DFT results

## Cs3Pu2Br7 in Cmmm, orthorhombic
r²SCAN+rVV10 results
nearest-neighbour Pu–Br distance: 2.88 angstrom
nearest-neighbour Cs–Br distance: 3.79 angstrom

## Sr2CeCu2Se5 in C2/m, monoclinic
DFT-r2SCAN results
nearest-neighbour Cu–Se distance: 2.43 angstrom
nearest-neighbour Ce–Se distance: 2.85 angstrom
nearest-neighbour Sr–Se distance: 3.08 angstrom

## Ba2GeTe2F2 in P-4m2
r²SCAN+rVV10 results
nearest-neighbour Ba–F distance: 2.65 angstrom
nearest-neighbour Ge–Te distance: 2.91 angstrom

## La2CdPdO6 in P2_1/c, monoclinic
DFT-r2SCAN results
nearest-neighbour Pd–O distance: 2.01 angstrom
nearest-neighbour Cd–O distance: 2.24 angstrom
nearest-neighbour La–O distance: 2.39 angstrom

## KYSnBr6 in P-31c, trigonal
r²SCAN+rVV10 results
nearest-neighbour Y–Br distance: 2.80 angstrom
nearest-neighbour Sn–Br distance: 2.97 angstrom
nearest-neighbour K–Br distance: 3.24 angstrom

## Mn(IO3)2 in P21
DFT-r2SCAN results
nearest-neighbour I–O distance: 1.82 angstrom
nearest-neighbour Mn–O distance: 2.12 angstrom

## K3SrNp2O9 in P3m1, trigonal
r²SCAN+U results
nearest-neighbour Np–O distance: 1.95 angstrom
nearest-neighbour Sr–O distance: 2.41 angstrom
nearest-neighbour K–O distance: 2.99 angstrom

## BaAgI3 in C2/m, monoclinic
r²SCAN+rVV10 results
nearest-neighbour Ag–I distance: 2.79 angstrom
nearest-neighbour Ba–I distance: 3.45 angstrom

## Ba2Mg3AgSn4 in P-4m2, tetragonal
DFT-r2SCAN results
nearest-neighbour Mg–Sn distance: 2.82 angstrom
nearest-neighbour Ag–Sn distance: 2.90 angstrom
nearest-neighbour Ba–Sn distance: 3.70 angstrom

## VNiRuGe in I-4m2, tetragonal
DFT-r2SCAN results
nearest-neighbour Ni–Ge distance: 2.59 angstrom
nearest-neighbour V–Ni distance: 2.59 angstrom
nearest-neighbour V–Ru distance: 2.59 angstrom

## ScTi2Zn2 in C2/m, monoclinic
DFT-r2SCAN results
nearest-neighbour Ti–Zn distance: 2.70 angstrom
nearest-neighbour Sc–Zn distance: 2.80 angstrom

## Pa(SO4)2Br in P-3m1, trigonal
DFT-r2SCAN results
nearest-neighbour S–O distance: 1.42 angstrom
nearest-neighbour Pa–O distance: 2.25 angstrom
nearest-neighbour Pa–Br distance: 2.93 angstrom